First-principles data

formula, space group, case, functional, work function [eV]
NbWB, Cmcm, "(001) surface, 6.3 Å film", MGGAC, 3.80
Mn5V4Nb(101) surface, P4/mmm, 11.3 Å film, HSE06, 3.90
Pd5V(010) surface, Cmmm, 17.1 Å film, HISS, 4.89
IrW, -, "(110)-oriented film, about 8 Å thick, with Al for the outermost Ir", r2SCAN, 4.21
Co3Sn4, R-3m, "(10-11) surface, 10.3 Å film", LDA, 4.55
In2IrSr, -, "(001)-oriented film, about 8 Å thick, with Cd for the outermost In", PBEsol, 3.68
Rh2Ir7(0001) surface, P-31m, 13.2 Å film, LDA, 5.72
Au3Mn, -, "(100)-oriented film, about 8 Å thick, with Ag for the outermost Au", PBEsol, 4.42
BiNbZr2(110) surface, P4/mmm, 12.9 Å film, PBEsol, 4.13
In4Sr3Ge2(110) surface, C2/m, 17.2 Å film, SG4, 3.26
LaRu2Sb2, -, "(101) film, about 8 Å thick (on the ordered crystal's own axes), with P for the outermost Sb", r2SCAN, 4.40
ZnRh2Y2(100) surface, C2/c, 9.5 Å film, r2SCAN+rVV10, 3.37